DFT results

At the LAK level, rhombohedral zinc carbodiimide [R-3m] (remark: doubtful) shows a hole mass (harmonic mean over directions) of 0.884 m_e.

At the LDA level, rhombohedral LuOH [R-3m] shows a hole mass (harmonic mean over directions) of 0.736 m_e.

At the optB88-vdW level, monoclinic SnPb3STe2Se [Pm] (remark: doubtful: the gap is so narrow that the bands may be inverted) shows a hole mass (harmonic mean over directions) of 0.219 m_e.

At the PBEsol level, LiTiRhSi [F-43m] (remark: doubtful) shows a hole mass (harmonic mean over directions) of 1.110 m_e.

According to r²SCAN, tetragonal AgCd2GaSe4 [I-42m] has a hole mass (harmonic mean over directions) of 0.276 m_e.

According to PBEsol, tetragonal Ag2SeI4 [I4/m] (remark: doubtful) has a hole mass (harmonic mean over directions) of 0.927 m_e.

According to r²SCAN, monoclinic La5LuBi2O6 [Cm] has a hole mass (harmonic mean over directions) of 0.367 m_e, a highest zone-centre vibration of the computed cell of 487.9 cm⁻¹ and an energy of mixing from La3BiO3 and Lu3BiO3 in the C2/m structure of 43.72 meV/atom.

According to PBEsol, monoclinic Ba4SiGeTe4Se4 [Pm] has a hole mass (harmonic mean over directions) of 0.306 m_e.

According to r2SCAN+D3(BJ), rhombohedral HgCd3S3Se [R3m] has a hole mass (harmonic mean over directions) of 0.245 m_e.

At the PBEsol level, Ba2MgS3 [Immm] (remark: doubtful) shows a hole mass (harmonic mean over directions) of 0.718 m_e.

According to WC, rhombohedral Na2SrPbBr6 [R3] has a hole mass (harmonic mean over directions) of 2.177 m_e.

At the EV93 level, Cd5S3SeTe [Imm2] (remark: doubtful) shows a hole mass (harmonic mean over directions) of 0.662 m_e.

According to GLLB-SC, tetragonal HgPbS2 [P-4m2] (remark: doubtful) has a hole mass (harmonic mean over directions) of 0.976 m_e.

At the rVV10 level, monoclinic SrPb2O2Cl2 [C2/m] (remark: doubtful) shows a hole mass (harmonic mean over directions) of 2.905 m_e.

According to r²SCAN, monoclinic Y4S2TeSeH4 [C2/m] has a hole mass (harmonic mean over directions) of 0.272 m_e.

According to r²SCAN, orthorhombic Ba2CdBiAs [Cmc21] (remark: doubtful: the gap is so narrow that the bands may be inverted) has a hole mass (harmonic mean over directions) of 0.209 m_e.

At the r²SCAN level, tetragonal SrCaWMoO8 [I-4] (remark: doubtful) shows a hole mass (harmonic mean over directions) of 2.370 m_e.

According to optB88-vdW, orthorhombic BaO3 [Aea2] has a hole mass (harmonic mean over directions) of 2.315 m_e.

According to MGGAC, trigonal LiLaTe2 [P-3m1] has a hole mass (harmonic mean over directions) of 0.537 m_e.

According to vdW-DF, orthorhombic Mg2Sn4S5Se [Pmm2] has a hole mass (harmonic mean over directions) of 0.259 m_e.

According to LAK, tetragonal K2SCl4 [I4/mmm] (remark: doubtful) has a hole mass (harmonic mean over directions) of 5.571 m_e.

According to PBEsol, orthorhombic K2NaLiZn2Se4 [C222] (remark: doubtful) has a hole mass (harmonic mean over directions) of 0.848 m_e.

According to HSE06+D3(BJ), Sc3BrCl2I6 [Cm] (remark: doubtful) has a hole mass (harmonic mean over directions) of 1.730 m_e.

According to rSCAN, tetragonal Ba4PBiO [I4mm] has a hole mass (harmonic mean over directions) of 0.305 m_e.

According to r²SCAN, orthorhombic Mg2Cd3ZnS6 [C222] has a hole mass (harmonic mean over directions) of 0.506 m_e.

According to LDA, monoclinic Ca2Cu4Te3Se [Cm] has a hole mass (harmonic mean over directions) of 0.202 m_e.

At the WC level, orthorhombic YSc2InN4 [Pmmm] (remark: doubtful) shows a hole mass (harmonic mean over directions) of 0.401 m_e.

At the PBEsol level, orthorhombic Zn2InNO2 [Cmc21] (remark: doubtful: the gap is so narrow that the bands may be inverted) shows a hole mass (harmonic mean over directions) of 0.163 m_e.

At the optPBE-vdW level, trigonal Ga3Al3P2As4 [P3m1] shows a hole mass (harmonic mean over directions) of 0.183 m_e.

At the BEEF-vdW level, orthorhombic Cs2Pb2I5Br [Amm2] shows a hole mass (harmonic mean over directions) of 0.278 m_e.

According to LDA, tetragonal BeHgGe2P4 [I-4] has a hole mass (harmonic mean over directions) of 0.186 m_e.

According to mBEEF, CsB3S5 [P1] (remark: doubtful) has a hole mass (harmonic mean over directions) of 2.557 m_e.